Computed values

AlN(10-10), with one F on each top Al and one H on each top N, after replacing 2.2 N per nm² by 3 F each, 0.93 nm² cell | r²SCAN+rVV10 (remark: a rebuilt layer, which a real surface needn't reach) | change in the vacuum level from the unmodified surface, with potentials aligned deep in the slab: -0.10 eV
initially bare monoclinic HfO2(-111), after replacing 0.8 O per nm² by 2 F each, 1.31 nm² cell | HSE06//r²SCAN+rVV10 | change in the vacuum level from the unmodified surface, with potentials aligned deep in the slab: 0.05 eV